Calculated properties

- titanium carbide (TiC) in Fm-3m, Cr replacing Ti (Cr_Ti): r2SCAN net Bader charge of chromium 1.41 e, atomic magnetic moment of chromium 1.77 μB, nearest Cr–C separation 2.14 angstrom